DFT results

* K₂LiVO₄ (C2/m), conduction electrons: HSE06 + SOC (remark: The electrons are so heavy that they may hop rather than move in bands, which the calculation assumes) Seebeck coefficient at 900 K (doping 1e+18 per cm³) -855 μV/K, Seebeck coefficient at 900 K (doping 1e+19 per cm³) -657 μV/K, Seebeck coefficient at 900 K (doping 1e+20 per cm³) -458 μV/K, Seebeck coefficient at 900 K (doping 1e+21 per cm³) -260 μV/K
* tin diselenide (R3̄m), p-type carriers: r2SCAN + SOC (remark: The undoped crystal's own electrons and holes change the coefficient by 10 μV/K or more up to 10¹⁹ per cm³ at 600 K and up to 10²⁰ at 900 K, and the second set's often at heavier doping and lower temperature too. Those values, of which some even have their sign reversed, hang on the gap, and on giving electrons and holes the same relaxation time. r2SCAN usually makes a gap too narrow. HSE06 gives these bands a gap of 0.95 eV) Seebeck coefficient at 900 K (doping 1e+18 per cm³) -131 μV/K, Seebeck coefficient at 900 K (doping 1e+19 per cm³) 59 μV/K, Seebeck coefficient at 900 K (doping 1e+20 per cm³) 408 μV/K, Seebeck coefficient at 900 K (doping 1e+21 per cm³) 236 μV/K
* Ag₂CdGeTe₃Se (Cm), conduction electrons: HSE06 + SOC Seebeck coefficient at 900 K (doping 1e+18 per cm³) -286 μV/K, Seebeck coefficient at 900 K (doping 1e+19 per cm³) -249 μV/K, Seebeck coefficient at 900 K (doping 1e+20 per cm³) -142 μV/K
* NaTlO₂ (R3̄m), p-type carriers: HSE06 + SOC Seebeck coefficient at 900 K (doping 1e+18 per cm³) 899 μV/K, Seebeck coefficient at 900 K (doping 1e+19 per cm³) 701 μV/K, Seebeck coefficient at 900 K (doping 1e+20 per cm³) 503 μV/K, Seebeck coefficient at 900 K (doping 1e+21 per cm³) 307 μV/K
* BaYCuTeSe₂ (Cmcm), conduction electrons: HSE06 + SOC Seebeck coefficient at 900 K (doping 1e+18 per cm³) -575 μV/K, Seebeck coefficient at 900 K (doping 1e+19 per cm³) -378 μV/K, Seebeck coefficient at 900 K (doping 1e+20 per cm³) -189 μV/K, Seebeck coefficient at 900 K (doping 1e+21 per cm³) -58 μV/K
* Ca₂OTe (P4/nmm), conduction electrons: r2SCAN + SOC Seebeck coefficient at 900 K (doping 1e+18 per cm³) -535 μV/K, Seebeck coefficient at 900 K (doping 1e+19 per cm³) -338 μV/K, Seebeck coefficient at 900 K (doping 1e+20 per cm³) -156 μV/K
* Na3SmBr6 (R-3), holes: r2SCAN + SOC Seebeck coefficient at 900 K (doping 1e+18 per cm³) 786 μV/K, Seebeck coefficient at 900 K (doping 1e+19 per cm³) 588 μV/K, Seebeck coefficient at 900 K (doping 1e+20 per cm³) 390 μV/K, Seebeck coefficient at 900 K (doping 1e+21 per cm³) 194 μV/K
* Sr₂TeF₂ (I4/mmm), p-type carriers: HSE06 + SOC Seebeck coefficient at 900 K (doping 1e+18 per cm³) 771 μV/K, Seebeck coefficient at 900 K (doping 1e+19 per cm³) 573 μV/K, Seebeck coefficient at 900 K (doping 1e+20 per cm³) 374 μV/K, Seebeck coefficient at 900 K (doping 1e+21 per cm³) 177 μV/K